## gas-phase ion-pair dissociation e⁻ + Nb(O)H → NbO⁺ + H⁻ + e⁻
PBE0-D3(BJ)//ωB97X-D3(BJ) results
remark: not checked against measurements
thermochemical threshold energy at 0 K: 9.26 eV

## the gas-phase dissociative electron attachment e⁻ + NH2Cl → NH2⁻ + Cl
PBE0-D3(BJ)//ωB97X-D3(BJ) results
remark: not checked against measurements
thermochemical threshold energy at 0 K: 2.02 eV

## the gas-phase dissociative electron attachment e⁻ + HfCl(OH) → HfCl⁻ + OH
B2GP-PLYP-D3(BJ)//ωB97X-D3(BJ) results
remark: not checked against measurements; the spin-orbit correction may lower a closed shell slightly too much
thermochemical threshold energy at 0 K: 5.48 eV

## gas-phase ion-pair formation e⁻ + SiBr(NMe2)3 → SiBr(NMe2)2⁺ + NMe2⁻ + e⁻
r2SCAN-D4//ωB97X-D3(BJ) results
remark: not checked against measurements
thermochemical threshold energy at 0 K: 9.25 eV

## gas-phase EI fragmentation pathway SbBr<sub>3</sub> + e⁻ → SbBr<sub>2</sub> + Br⁺ + 2e⁻
CCSD(T)//ωB97X-D3(BJ) results
remark: not checked against measurements
thermochemical threshold energy at 0 K: 14.38 eV

## gas-phase dissociative electron attachment e⁻ + InEt → In + C2H5⁻
CCSD(T)//ωB97X-D3(BJ) results
remark: not checked against measurements
thermochemical threshold energy at 0 K: 2.18 eV

## gas-phase dissociative ionization e⁻ + CpH → Cp + H⁺ + 2 e⁻, parent molecule: cyclopentadiene
B2GP-PLYP-D3(BJ)//ωB97X-D3(BJ) results
remark: this method's mean absolute error is over its lab check's limit
thermochemical threshold energy at 0 K: 16.98 eV

## gas-phase EI fragmentation pathway MoCl<sub>2</sub>(CO)<sub>3</sub> + e⁻ → [MoCl<sub>2</sub>(CO)<sub>2</sub>]⁺ + CO + 2e⁻
r2SCAN-D4//ωB97X-D3(BJ) results
remark: not checked against measurements; a ground state's spin is unsure
thermochemical threshold energy at 0 K: 9.52 eV

## gas-phase dissociative ionization e⁻ + TiCl3(NHtBu) → TiCl3 + NHtBu⁺ (rearranged) + 2 e⁻
B2GP-PLYP-D3(BJ)//ωB97X-D3(BJ) results
remark: not checked against measurements
thermochemical threshold energy at 0 K: 8.53 eV

## gas-phase dissociative electron attachment e⁻ + SiH3(iPr) → SiH3⁻ + iPr
PBE0-D3(BJ)//ωB97X-D3(BJ) results
remark: not checked against measurements
thermochemical threshold energy at 0 K: 1.92 eV

## gas-phase dissociative electron attachment e⁻ + RuCp(allyl) → Ru(allyl)⁻ + Cp
r2SCAN-D4//ωB97X-D3(BJ) results
remark: not checked against measurements; a ground state's spin is unsure; lacks the spin-orbit correction
thermochemical threshold energy at 0 K: 3.83 eV

## electron-induced heterolytic cleavage of gas-phase Ni(PF<sub>3</sub>) into the Ni cation and the PF<sub>3</sub> anion
CCSD(T)//ωB97X-D3(BJ) results
remark: not checked against measurements; some of this molecule's thresholds have a large triples correction
thermochemical threshold energy at 0 K: 9.82 eV

## gas-phase dissociative electron attachment e⁻ + Ir(allyl)(CO)2 → Ir(CO)2 + allyl⁻
ωB97M-V//ωB97X-D3(BJ) results
remark: not checked against measurements
thermochemical threshold energy at 0 K: 2.87 eV

## gas-phase dissociative ionization e⁻ + Zn(NHMe) → Zn + NHMe⁺ (rearranged) + 2 e⁻
CCSD(T)//ωB97X-D3(BJ) results
remark: not checked against measurements
thermochemical threshold energy at 0 K: 6.69 eV

## gas-phase dissociative electron attachment e⁻ + ZrF4(SMe2) → ZrF3(SMe2)⁻ + F
ωB97M-V//ωB97X-D3(BJ) results
remark: not checked against measurements; a ground state's spin is unsure
thermochemical threshold energy at 0 K: 6.27 eV

## gas-phase dissociative electron attachment e⁻ + SnH2Et2 → SnH2Et⁻ + C2H5
CCSD(T)//ωB97X-D3(BJ) results
remark: not checked against measurements
thermochemical threshold energy at 0 K: 1.00 eV

## gas-phase electron-impact dissociative ionization e + SiH<sub>3</sub>O → SiH<sub>3</sub>⁺ + O + 2e, parent molecule: siloxy radical
B2GP-PLYP-D3(BJ)//ωB97X-D3(BJ) results
remark: not checked against measurements
thermochemical threshold energy at 0 K: 12.51 eV

## gas-phase electron-impact dissociative ionization e + BCl<sub>2</sub>(OH) → BCl(OH)⁺ + Cl + 2e
r2SCAN-D4//ωB97X-D3(BJ) results
remark: not checked against measurements
thermochemical threshold energy at 0 K: 12.21 eV

## electron-induced dipolar dissociation of gaseous TaF(NH<sub>2</sub>) into TaF⁺ and NH<sub>2</sub>⁻
CCSD(T)//ωB97X-D3(BJ) results
remark: not checked against measurements; a ground state's spin is unsure
thermochemical threshold energy at 0 K: 11.41 eV

## gas-phase ion-pair formation e⁻ + SnH2(OMe) → SnH2⁻ + OCH3⁺ (rearranged) + e⁻
ωB97M-V//ωB97X-D3(BJ) results
remark: not checked against measurements
thermochemical threshold energy at 0 K: 8.16 eV

## the gas-phase dissociative ionization e⁻ + MoCp(NH2)2 → Mo(NH2)2⁺ + Cp + 2 e⁻
r2SCAN-D4//ωB97X-D3(BJ) results
remark: not checked against measurements; a ground state's spin is unsure
thermochemical threshold energy at 0 K: 10.03 eV

## electron-induced dipolar dissociation of gaseous Y(SiH<sub>3</sub>)<sub>3</sub> into Y(SiH<sub>3</sub>)<sub>2</sub>⁺ and SiH<sub>3</sub>⁻
CCSD(T)//ωB97X-D3(BJ) results
remark: not checked against measurements; a ground state's spin is unsure
thermochemical threshold energy at 0 K: 7.39 eV

## gas-phase dissociative ionization e⁻ + GeMe3Cl → GeMe3 + Cl⁺ + 2 e⁻
CCSD(T)//ωB97X-D3(BJ) results
remark: not checked against measurements
thermochemical threshold energy at 0 K: 17.40 eV

## gas-phase dissociative electron attachment e⁻ + SiHMeCl2 → SiMeCl2⁻ + H
ωB97M-V//ωB97X-D3(BJ) results
remark: not checked against measurements
thermochemical threshold energy at 0 K: 1.67 eV

## gas-phase dissociative ionization e⁻ + Sn(NEtMe)4 → Sn(NEtMe)3 + NEtMe⁺ (rearranged) + 2 e⁻
r2SCAN-D4//ωB97X-D3(BJ) results
remark: not checked against measurements
thermochemical threshold energy at 0 K: 7.30 eV

## capture of a free electron by vapor-phase IrBr(CO)<sub>2</sub> with dissociation to IrBr(CO)⁻ + CO
r2SCAN-D4//ωB97X-D3(BJ) results
remark: not checked against measurements
thermochemical threshold energy at 0 K: -0.38 eV

## the gas-phase dissociative ionization e⁻ + TaOF → TaF⁺ + O + 2 e⁻
CCSD(T)//ωB97X-D3(BJ) results
remark: not checked against measurements; a large triples correction
thermochemical threshold energy at 0 K: 15.54 eV

## the gas-phase dissociative ionization e⁻ + InCl2(OMe) → InCl(OMe)⁺ + Cl + 2 e⁻
ωB97M-V//ωB97X-D3(BJ) results
remark: not checked against measurements
thermochemical threshold energy at 0 K: 11.50 eV

## gas-phase dissociative ionization e⁻ + SiMeEt → SiMe⁺ + C2H5 + 2 e⁻
PBE0-D3(BJ)//ωB97X-D3(BJ) results
remark: not checked against measurements
thermochemical threshold energy at 0 K: 9.96 eV

## gas-phase S⁺ formation via e⁻ + OsS → Os + S⁺ + 2e⁻
CCSD(T)//ωB97X-D3(BJ) results
remark: not checked against measurements; includes a large, rough spin-orbit shift
thermochemical threshold energy at 0 K: 14.14 eV

## gas-phase dissociative ionization e⁻ + GaMe(nBu) → GaMe⁺ + nBu + 2 e⁻
ωB97M-V//ωB97X-D3(BJ) results
remark: not checked against measurements
thermochemical threshold energy at 0 K: 9.01 eV

## the gas-phase dissociative electron attachment e⁻ + MgCp(NCO) → MgCp⁻ + NCO
PBE0-D3(BJ)//ωB97X-D3(BJ) results
remark: not checked against measurements
thermochemical threshold energy at 0 K: 3.82 eV